First-principles data

With PBEsol ΔSCF on r2SCAN+rVV10 geometries, we obtain for an F atom (bonded to Si of the surface; one of 2 alike) of reacted WF6 (split into F4W (on N) and 2 × F (on Si)) on clean β-Si3N4(10-10) surface (surface coverage 0.76 nm⁻²) (remark: its lab check passed, but had no case like this; other products may be lower) a F 1s BE (vs. E_vac of the adsorbate-free surface, one-point calibration to experiment) of 692.03 eV.
Calculations on a Ge dangling bond (backed by two Ge and one O) near the interface of HfO2 on Ge(001) (0.4 Å into the Ge from interface 2, the lower (001) face of Ge against HfO2, total charge 0, reaction: Ge• + H2O → Ge-OH + H) with r2SCAN+rVV10 (remark: one path at one site in one model; the released atom ends up bonded, not free; may include a change elsewhere in the stack; the climb out of an intermediate well exceeds this barrier; more than one step, with one saddle converged; not checked against measurements) yield an E_TS − E_FS of 0.23 eV.
Calculations on the reaction Al(CH3)3* → Al(CH3)2* + CH3* on Al-terminated Al3Ti(110) precovered with 17.9 Ti per nm² (1.4 nm² cell) with rev-vdW-DF2 (remark: this method missed its lab check on clean surfaces' barriers; the surface itself rearranges; the program warned about an electronic state; no saddle was found on the path) yield a peak energy of the proposed reaction pathway with respect to the gaseous reactant of -3.19 eV.
Calculations on the reaction S-H* + AlMe3 → S-AlMe2* + CH4 (first ligand exchange) on Ge(100) (2×1) dimer surface, one SH and one H per dimer, SH on the same-side atom of successive dimers (A = 1.28 nm² per surface cell) with r2SCAN+rVV10 yield a transition-state interatomic distance of the H–C bond made in the reaction of 1.64 Å, a transition-state interatomic distance of the Al–S bond made in the reaction of 2.47 Å, a transition-state interatomic distance of the S–H bond broken in the reaction of 1.54 Å, a transition-state interatomic distance of the Al–C bond broken in the reaction of 2.07 Å and a lower bound on the TS imaginary frequency of 769 1/cm.
With HSE, we obtain for the Mg_Zr-Cl_O associate in monoclinic ZrO2 [P21/c, #14] (charge -2, spin 1/2, on the O site with 3 Zr at a mean 2.09 Å, about C1 symmetry, nucleus: Zr with 6 O at 2.12 to 2.29 Å and 1 Cl at 2.48 Å, with the most spin) (remark: hardly checked against measurements for such a metal; much of the isotropic part may be the PAW potential's error; the isotropic part is numerically unsure by about 3 MHz; the orbital term is left out, and may be large; the isotropic part lacks core polarization) a ⁹¹Zr principal hyperfine coupling constant of smallest magnitude of 32.0 MHz, an intermediate-magnitude principal value of the ⁹¹Zr hyperfine tensor of 57.3 MHz and a zirconium-91 principal hyperfine coupling (largest in magnitude) of 73.5 MHz.
With HSE, we obtain for the Zr_Al-F_O associate in α-Al2O3 [R-3c, #167] (charge +1, spin 1/2, about C1 symmetry, nucleus: O with 3 Al at 1.84 to 1.95 Å and 1 Zr at 2.08 Å, 2.08 Å from the atom with the most spin) an oxygen-17 hyperfine interaction tensor eigenvalue closest to zero of 4.15 MHz, a ¹⁷O principal hyperfine coupling constant (middle by magnitude) of 4.62 MHz, a ¹⁷O HFC principal value A_ii (greatest in magnitude) of -8.87 MHz and a core-polarization contribution to the ¹⁷O isotropic hyperfine coupling constant of 2.23 MHz.
With B3LYP-D4/C-PCM, we obtain for Si–C bond cleavage in the SiC or SiCO cluster model SiF3-C(SiH3)3 by HF2⁻ in aqueous solution (3 additional explicit water molecules, 1 M etchant, associative mechanism) (remark: this method missed its lab check; rough, as its top isn't a saddle) a ΔG at 25 °C from the lower to the upper of the two points defining the ωB97M-V barrier of 102.2 kJ/mol.
With ωB97M-V/SMD//B3LYP-D4, we obtain for the wet-etch step in which aqueous H2O2 breaks the Sc-O bond of the Sc2O3 cluster model Sc(OH)2(H2O)-OSc(OH)2(H2O) while keeping its own O-O bond (explicit solvation by 3 further H2O, 1 mol dm⁻³ etchant, mechanism in which the metal first coordinates the new ligand) (remark: this method missed its lab check; in ωB97M-V/SMD it lies below a neighboring minimum, so is no barrier from that side; includes the metal's uptake of water; the metal may hold too few waters; forms with a further bridge, which can be much lower, were left out) a G(TS2) − G(separated reactants) for H transfer at 25 °C of -86.1 kJ/mol.
With transition-state theory on RPBE//r2SCAN+rVV10, we obtain for the reaction O-Cu(hfac)* + H2O → O-Cu(OH)* + Hhfac (co-reactant's ligand exchange; following O-H* + Cu(hfac)2 → O-Cu(hfac)* + Hhfac; the grafted Cu is bonded to one O of the surface) on α-cristobalite SiO2(101) with 4.9 single silanols per nm² (1.63 nm² cell) (remark: r2SCAN+rVV10 missed its lab check on barriers; a higher saddle may lie on the way) a common logarithm of the barrier-crossing frequency per free site, in s⁻¹, from the gas at 1 Torr and 100 °C of -9.6, a common logarithm of the barrier-crossing frequency per free site, in s⁻¹, from the gas at 1 Torr and 200 °C of -7.2, a common logarithm of the barrier-crossing frequency per free site, in s⁻¹, from the gas at 1 Torr and 300 °C of -5.6, a common logarithm of the barrier-crossing frequency per free site, in s⁻¹, from the gas at 1 Torr and 400 °C of -4.5, a log₁₀ of the first-order rate constant for reaction from the adsorbed state, in s⁻¹, at 100 °C of -2.9 and a log₁₀ of the first-order rate constant for reaction from the adsorbed state, in s⁻¹, at 200 °C of 0.4.
Calculations on CH2N* dissociating to CH2* + N* on Al/Cu-terminated η2-CuAl(001) (b < c < a) with optB88-vdW//rev-vdW-DF2 (remark: not checked against measurements) yield a reaction energy at infinite separation of the adsorbed species of -0.04 eV.
Calculations on a free-standing 1.06 nm diameter [0001] nanowire of Ni2Al3 [P-3m1, #164] (32 atoms/cell, cell formula Al19Ni13, 300 K, I ∥ wire axis) with RPBE on rescaled r2SCAN geometries (remark: not checked against measurements) yield a ballistic conductance for a Fermi level shift of -0.2 eV of 7.98 G₀, a ballistic conductance for a Fermi level shift of -0.1 eV of 6.94 G₀, a ballistic conductance for a Fermi level shift of +0.1 eV of 7.83 G₀ and a ballistic conductance for a Fermi level shift of +0.2 eV of 5.77 G₀.
Calculations on near-interfacial Cl_i defect in an a-SiO2/a-InGaZnO4 stack (0.1 Å from interface 2 in a-InGaZnO4, bonded to 1 O for q = +1 and to 1 In + 1 Si for q = -1) with r²SCAN (remark: one site in one model; shallow levels aren't counted) yield a stable defect charge at E_F − E_V = 0, with E_V that of a-InGaZnO4 of 1 e and a q at E_F = E_CBM of amorphous InGaZnO4 of -1 e.